First-principles data

Al2ScSi (P4/mmm), In-for-Al substitution (InAl), 1 in 16; r²SCAN; cell length a 3.951 angstrom; c-axis lattice parameter 4.299 angstrom; avg. dopant–NN distance (12 neighbors) 2.974 angstrom; relative variation of the volume per atom 1.688 %
NiCo5Se8 (I-4m2), neutral O interstitial defect (O(i)), 28-atom cell; r²SCAN; DOS within ~0.4 eV of EF 0.551 states/eV per atom
Hf2TiC2N (P3m1); r2SCAN-L; DOS within ~0.4 eV of EF 0.218 states/eV per atom
Ba3PtO4 (I4/mmm), neutral Pt vacancy, 32-atom cell, from the pure elements; r²SCAN; defect formation energy 2.19 eV
4Hb-TaS2, 2D sheet, 1 layer; HSE06+D3(BJ); DOS within ~0.2 eV of EF 0.400 states/eV per atom
α-TeVO4 (P21/c); optPBE-vdW; highest spin magnetic moment among all atomic sites 0.983 μ_B
Sn6Si5C (Cm); r²SCAN; E_f 0.32 eV atom⁻¹
Al (P31m), neutral monovacancy (VAl) (site 1 of 4), 54-atom cell, from the pure elements; mBEEF; defect formation energy 0.57 eV
Hf2S3Te (C2/m); r²SCAN; calculated Eg 0.17 eV
In3ZnSr4 (P4/mmm), (110) surface plane, 8.3 Å film; r²SCAN; average nearest-neighbor distance 3.410 angstrom; geometric slab thickness excluding atomic radii 5.892 angstrom; min. internuclear distance 3.213 angstrom
SnAsSe3 (R3m), sheet, 2 layers; DFT-LDA; DOS within ~0.2 eV of EF 0.509 states/eV per atom
ZnHgMgTe3 (Cm), (010) surface plane, 8.9 Å film; r2SCAN+D4; surface energy σ 0.34 J/m2
InTe (Fm-3m), Al substituting for In, 1 in 16; HSE12s; DOS within ~0.4 eV of EF 0.395 states/eV per atom
SrAg2Te2 (C2/c); SevenNet-0 (machine-learned potential); atomic volume 31.8 A^3/atom
AgCs2Cl (Cmcm); MACE-MPA-0 (machine-learned potential) (remark: without LO-TO splitting); top zone-centre optical mode 111 cm⁻¹
Nb2TaO6 (P42/mnm); r2SCAN+D3(BJ); calculated Eg 0.00 eV